DFT results

[HSE06] alpha-alumina (space group R3̄c, rhombohedral), (F_O–Zr_Al) defect complex, charge +1, spin 1/2, about C1 symmetry, nucleus: F with 2 Al at 1.79 to 1.98 Å and 1 Zr at 2.12 Å, part of the defect, 2.12 Å from the atom with the most spin (remark: in a test radical the isotropic part was over 25% off the all-electron value): smallest-magnitude principal value of the ¹⁹F hyperfine tensor = 91.1 MHz, middle-magnitude ¹⁹F HFC tensor principal component = 92.3 MHz, ¹⁹F hyperfine A-tensor eigenvalue with the largest absolute value = 264 MHz, core contribution to the ¹⁹F Fermi-contact hyperfine coupling = -31.0 MHz